Calculated properties

| compound | space group | functional | formation energy per atom [eV per atom] |
|---|---|---|---|
| Cs2F12YZn3 | R-3m | r2SCAN | -3.00 |